According to r2SCAN meta-GGA, a sheet of Sn2GeSe6 has a formation energy per atom of -0.30 eV per atom.
At the r2SCAN meta-GGA level, K3Sb (P63/mmc) shows a formation energy per atom of -0.55 eV per atom. Measurements on it find a formation enthalpy of -188 kJ/mol (hexagonal DO18, 298 K).
At the PBE+D3(BJ) level, Ga2AlNAs2 (Imm2, #44) (remark: doubtful: it includes the strain energy of another functional's geometry) shows a formation energy per atom of -0.30 eV per atom.
According to PET-OMAD-S (machine-learned potential), a sheet of Mg3CdI8 has a formation energy per atom of -1.10 eV per atom.
At the DFT (PBEsol) level, InGa2As3 (P3m1, #156) shows a formation energy per atom of -0.25 eV per atom.
At the DFT (PBEsol) level, Pt2In3Al (Cmmm) shows a formation energy per atom of -0.55 eV per atom.
According to PET-OMAD-S (machine-learned potential), ScVB2 (Pmn21, #31) has a formation energy per atom of -0.64 eV per atom.
According to DFT (PBE), FePdSn4 (I422, #97) (remark: doubtful: it includes the strain energy of another functional's geometry) has a formation energy per atom of -0.13 eV per atom.
At the DFT (PBEsol) level, CoFe (P-6m2, #187) (remark: not the ground state; doubtful: it includes the strain energy of another functional's geometry) shows a formation energy per atom of 0.13 eV per atom.
At the DFT (PBE) level, a sheet of Sc4Se2Te3S (remark: doubtful: it includes the strain energy of another functional's geometry) shows a formation energy per atom of -1.43 eV per atom.
According to rev-vdW-DF2, dibarium nitride (R-3m, #166) (remark: doubtful: it includes the strain energy of another functional's geometry) has a formation energy per atom of -0.59 eV per atom.
At the DFT-LDA level, Ni2PClBr2 (Pmm2, #25) (remark: doubtful: it includes the strain energy of another functional's geometry) shows a formation energy per atom of -0.44 eV per atom.
According to DFT (PBEsol), La4Sn2Pb (I-42d, #122) has a formation energy per atom of -0.74 eV per atom.
According to DFT (PBE), Cd3CoS4 (Amm2, #38) has a formation energy per atom of -0.46 eV per atom.
According to PET-OMat-S (machine-learned potential), K4NaAgCl6 (Cmmm, #65) has a formation energy per atom of -1.79 eV per atom.
At the PET-OMAD-S (machine-learned potential) level, Cs4CaPbSn2Br12 (I4/mmm, #139) shows a formation energy per atom of -1.54 eV per atom.